Crystal; Space group; Case; Functional; Result
MgGeSe3; Pnma; -; r2SCAN; "crystallographic density Dx 5.074 g/cm^3; average nearest-neighbour interatomic distance 2.584 angstrom; cell parameter a 6.814 angstrom; unit-cell edge length b 9.872 angstrom; length of lattice vector c 6.496 angstrom; average distance from the Se site to the atoms in its nearest-neighbour shell 2.644 angstrom"
RuCoGe2Si2; R-3m; -; r2SCAN; "crystallographic density Dx 6.866 g/cm^3; average nearest-neighbour interatomic distance 2.351 angstrom; cell parameter a 3.788 angstrom; length of lattice vector c 21.11 angstrom; avg. NN distance at the Co site (8 neighbors) 2.331 angstrom"
Mo2NiCuAl4; Amm2; -; r2SCAN; "crystallographic density Dx 6.392 g/cm^3; average nearest-neighbour interatomic distance 2.618 angstrom; cell parameter a 4.369 angstrom; unit-cell edge length b 5.618 angstrom; length of lattice vector c 8.933 angstrom; avg. NN distance at the Mo site (14 neighbors) 2.803 angstrom"
BaSr4Mg4; I4/mmm; -; PBEsol; "crystallographic density Dx 2.800 g/cm^3; average nearest-neighbour interatomic distance 3.431 angstrom; cell parameter a 12.40 angstrom; length of lattice vector c 4.513 angstrom; avg. NN distance at the Mg site (12 neighbors) 3.786 angstrom"
V6RuCo; Pm-3; ε_[001] = -0.5%, uniaxial; r2SCAN; "crystallographic density Dx 7.512 g/cm^3; average nearest-neighbour interatomic distance 2.390 angstrom; minimum distance from Co to its nearest neighbors 2.606 angstrom; longest Co–neighbour distance in the first coordination sphere 2.619 angstrom; average Poisson strain 0.122 %"
Cs2NaSbBr6; Fm-3m; -; PBEsol; "crystallographic density Dx 4.131 g/cm^3; average nearest-neighbour interatomic distance 3.025 angstrom; cell parameter a 11.27 angstrom; avg. NN distance at the Sb site (6 neighbors) 2.774 angstrom"
Nb4MnCrB4; P4/m; -; r2SCAN; "crystallographic density Dx 7.661 g/cm^3; average nearest-neighbour interatomic distance 2.169 angstrom; cell parameter a 5.893 angstrom; length of lattice vector c 3.257 angstrom; avg. NN distance at the Mn site (12 neighbors) 2.601 angstrom"
SnH3Br; Pmn21; -; r2SCAN+D3(BJ); "crystallographic density Dx 3.534 g/cm^3; average nearest-neighbour interatomic distance 1.863 angstrom; cell parameter a 6.633 angstrom; unit-cell edge length b 6.030 angstrom; length of lattice vector c 4.737 angstrom; average distance from the H site to the atoms in its nearest-neighbour shell 1.697 angstrom"
Nb2ReS6; Cm; -; r2SCAN+D3(BJ); "crystallographic density Dx 5.645 g/cm^3; average nearest-neighbour interatomic distance 2.405 angstrom; cell parameter a 5.632 angstrom; unit-cell edge length b 9.754 angstrom; length of lattice vector c 6.323 angstrom; conventional unit cell angle β 107.1 deg"
HfFe4Co; F-43m; -; r2SCAN; "crystallographic density Dx 9.696 g/cm^3; average nearest-neighbour interatomic distance 2.538 angstrom; cell parameter a 6.809 angstrom; avg. NN distance at the Co site (16 neighbors) 2.853 angstrom"
ordered CdSnSe0.5S1.5; I4/mmm; -; r2SCAN; "crystallographic density Dx 5.754 g/cm^3; average nearest-neighbour interatomic distance 2.796 angstrom; cell parameter a 5.715 angstrom; length of lattice vector c 11.26 angstrom; avg. NN distance at the Cd site (6 neighbors) 2.844 angstrom"
Pt2AuTe6; P-31m; -; r2SCAN; "crystallographic density Dx 9.670 g/cm^3; average nearest-neighbour interatomic distance 2.727 angstrom; cell parameter a 7.119 angstrom; length of lattice vector c 5.292 angstrom; avg. NN distance at the Pt site (6 neighbors) 2.714 angstrom"
Lu3Ru2Pt; P4/mmm; -; r2SCAN; "crystallographic density Dx 13.63 g/cm^3; average nearest-neighbour interatomic distance 2.875 angstrom; cell parameter a 3.369 angstrom; length of lattice vector c 9.897 angstrom; avg. NN distance at the Lu site (14 neighbors) 3.090 angstrom"
In3AlN2Sb2; Amm2; -; r2SCAN; "crystallographic density Dx 5.925 g/cm^3; average nearest-neighbour interatomic distance 2.304 angstrom; cell parameter a 9.119 angstrom; unit-cell edge length b 7.773 angstrom; length of lattice vector c 10.17 angstrom; avg. NN distance at the N site (4 neighbors) 2.260 angstrom"
C4H9PO4Se; Pc; at 4 GPa; HSE06+D3; "crystallographic density Dx 2.274 g/cm^3; average nearest-neighbour interatomic distance 1.247 angstrom; minimum distance from Se to its nearest neighbors 1.904 angstrom; longest Se–neighbour distance in the first coordination sphere 1.928 angstrom; relative volume change -21.43 %"
NaAu3HfTe4; P-43m; -; r2SCAN; "crystallographic density Dx 7.754 g/cm^3; average nearest-neighbour interatomic distance 2.772 angstrom; cell parameter a 6.534 angstrom; avg. NN distance at the Hf site (4 neighbors) 2.725 angstrom"